r2SCAN with a full core hole run on amorphous InGaZnO4, O atom (neighbours Ga at 1.86 Å (which has 4 O), In at 2.09 Å (5 O), In at 2.14 Å (6 O)), defect-free, quenched sample 8, 1 eV broadening, energy scale calibrated to ZnO's measured peak (remark: not checked against measurements; a learned potential made the glass) finished: peak cross-section of the O K-edge absorption (1st of 4 peaks) = 0.78 Mb, peak cross-section of the O K-edge absorption (2nd of 4 peaks) = 1.16 Mb, peak cross-section of the O K-edge absorption (3rd of 4 peaks) = 0.55 Mb, peak cross-section of the O K-edge absorption (4th of 4 peaks) = 0.37 Mb
LAK with a full core hole on r2SCAN geometries run on amorphous In-Ga-Zn oxide (In:Ga:Zn = 1:3:6), O atom (neighbours Ga at 1.87 Å (which has 4 O), Zn at 1.95 Å (4 O), Zn at 2.10 Å (4 O), Zn at 2.11 Å (4 O)), defect-free, quenched sample 4, 1 eV broadening, energy scale calibrated to ZnO's measured peak (remark: not checked against measurements; a learned potential made the glass) finished: peak cross-section of the O K-edge absorption (1st of 3 peaks) = 1.37 Mb, peak cross-section of the O K-edge absorption (2nd of 3 peaks) = 0.82 Mb, peak cross-section of the O K-edge absorption (3rd of 3 peaks) = 0.42 Mb